HSE06+D3 run on Be₆SeS₅ [#157] finished: Hill shear modulus = 20.81 GPa, VRH-averaged elastic modulus E = 52.58 GPa, mixing energy relative to BeSe and BeS in the P3̄m1 structure = 2.934 meV atom⁻¹, Poisson's ratio from the Hill-averaged bulk and shear moduli = 0.263
PET-OMAD-S (machine-learned potential) run on Ba4Ca4ZnCd3 [Cm] finished: Hill shear modulus = 8.69 GPa, VRH-averaged elastic modulus E = 21.48 GPa, maximum zone-centre phonon frequency ω_max of the modelled cell = 164.1 cm⁻¹, mixing energy relative to BaCaZn and BaCaCd in the Cmcm structure = 3.206 meV atom⁻¹, Poisson's ratio from the Hill-averaged bulk and shear moduli = 0.236, longitudinal sound speed in the polycrystalline material = 2.517 km s⁻¹
PET-OMat-S (machine-learned potential) run on MgLi2SiSe4 [I-42m] finished: Hill shear modulus = 16.44 GPa, VRH-averaged elastic modulus E = 42.71 GPa, elastic constant C11 = 54.31 GPa, elastic constant C12 = 33.08 GPa, elastic constant C13 = 25.33 GPa, elastic constant C33 = 45.84 GPa
SevenNet-0+D3(BJ) (machine-learned potential) run on LuBiO₃ [#62] finished: Hill shear modulus = 57.26 GPa, VRH-averaged elastic modulus E = 149.8 GPa, Poisson's ratio from the Hill-averaged bulk and shear moduli = 0.308, longitudinal sound speed in the polycrystalline material = 4.522 km s⁻¹, polycrystalline transverse sound velocity = 2.383 km s⁻¹, θ_D^el = 327.4 K
GFN1-xTB (tight binding) run on Al₄NPAs₂ [#25] finished: Hill shear modulus = 32.49 GPa, VRH-averaged elastic modulus E = 84.61 GPa, maximum zone-centre phonon frequency ω_max of the modelled cell = 478.7 cm⁻¹, Poisson's ratio from the Hill-averaged bulk and shear moduli = 0.302, empirically predicted hardness H_V = 4.906 GPa, longitudinal sound speed in the polycrystalline material = 5.845 km s⁻¹
MACE-MPA-0 (machine-learned potential) run on NbPt₂ [#139] finished: Hill shear modulus = 47.08 GPa, VRH-averaged elastic modulus E = 132.7 GPa, elastic constant C11 = 269.6 GPa, elastic constant C12 = 268.9 GPa, elastic constant C13 = 167.2 GPa, elastic constant C33 = 464.9 GPa
MACE-MPA-0+D3(BJ) (machine-learned potential) run on Ga₂AlIn₃N₆ [#1] finished: Hill shear modulus = 63.06 GPa, VRH-averaged elastic modulus E = 163.9 GPa, maximum zone-centre phonon frequency ω_max of the modelled cell = 662.0 cm⁻¹, mixing energy relative to GaAl₂N₃ and GaIn₂N₃ in the Cc structure = 18.31 meV atom⁻¹, Poisson's ratio from the Hill-averaged bulk and shear moduli = 0.299, empirically predicted hardness H_V = 9.522 GPa
PET-OMat-S (machine-learned potential) run on Fe₃PbGe₂ [#191] finished: Hill shear modulus = 62.18 GPa, VRH-averaged elastic modulus E = 157.2 GPa, elastic constant C11 = 198.6 GPa, elastic constant C12 = 98.34 GPa, elastic constant C13 = 36.82 GPa, elastic constant C33 = 260.3 GPa
MACE-MPA-0 (machine-learned potential) run on BaMgInGa₃ [#156] finished: Hill shear modulus = 12.84 GPa, VRH-averaged elastic modulus E = 34.06 GPa, maximum zone-centre phonon frequency ω_max of the modelled cell = 163.8 cm⁻¹, mixing energy relative to BaMgGa₄ and BaMgIn₄ in the P6/mmm structure = 15.79 meV atom⁻¹, Poisson's ratio from the Hill-averaged bulk and shear moduli = 0.327, longitudinal sound speed in the polycrystalline material = 3.059 km s⁻¹
DFT (PBEsol) run on Cs₄Cu₂SbBi [#38] finished: Hill shear modulus = 4.83 GPa, VRH-averaged elastic modulus E = 12.95 GPa, Poisson's ratio from the Hill-averaged bulk and shear moduli = 0.340
PET-OMat-S (machine-learned potential) run on Rb5Cl4I [C2/m] finished: Hill shear modulus = 6.83 GPa, VRH-averaged elastic modulus E = 17.31 GPa, Poisson's ratio from the Hill-averaged bulk and shear moduli = 0.268, longitudinal sound speed in the polycrystalline material = 2.745 km s⁻¹, polycrystalline transverse sound velocity = 1.546 km s⁻¹, θ_D^el = 149.2 K
PET-OMat-S (machine-learned potential) run on Co₃PdNi [#160] finished: Hill shear modulus = 88.79 GPa, VRH-averaged elastic modulus E = 229.8 GPa, elastic constant C11 = 337.5 GPa, elastic constant C12 = 130.8 GPa, elastic constant C13 = 98.06 GPa, elastic constant C33 = 347.6 GPa
PET-OMAD-S (machine-learned potential) run on Y₂PtAs₂ [#186] finished: Hill shear modulus = 44.78 GPa, VRH-averaged elastic modulus E = 116.0 GPa, elastic constant C11 = 183.4 GPa, elastic constant C12 = 101.9 GPa, elastic constant C13 = 57.78 GPa, elastic constant C33 = 104.2 GPa
PET-OMat-S (machine-learned potential) run on U₄Ir₄TlIn [#83] finished: Hill shear modulus = 42.25 GPa, VRH-averaged elastic modulus E = 115.1 GPa, maximum zone-centre phonon frequency ω_max of the modelled cell = 142.9 cm⁻¹, mixing energy relative to U₂Ir₂In and U₂Ir₂Tl in the P4/mbm structure = -1.124 meV atom⁻¹, Poisson's ratio from the Hill-averaged bulk and shear moduli = 0.362, longitudinal sound speed in the polycrystalline material = 3.483 km s⁻¹
DFT (PBEsol) run on CsIBr [#8] finished: Hill shear modulus = 2.07 GPa, VRH-averaged elastic modulus E = 5.72 GPa, maximum zone-centre phonon frequency ω_max of the modelled cell = 183.6 cm⁻¹, mixing energy relative to CsBr₂ and CsI₂ in the C2/m structure = -0.733 meV atom⁻¹, Poisson's ratio from the Hill-averaged bulk and shear moduli = 0.382, longitudinal sound speed in the polycrystalline material = 1.699 km s⁻¹
PET-MAD-S 1.6 (machine-learned potential) run on Mg3ZnCd2Se3Te3 [Cm] finished: Hill shear modulus = 16.57 GPa, VRH-averaged elastic modulus E = 44.19 GPa, maximum zone-centre phonon frequency ω_max of the modelled cell = 262.2 cm⁻¹, mixing energy relative to MgCdSeTe and MgZnSeTe in the R3m structure = -1.522 meV atom⁻¹, Poisson's ratio from the Hill-averaged bulk and shear moduli = 0.334, longitudinal sound speed in the polycrystalline material = 3.804 km s⁻¹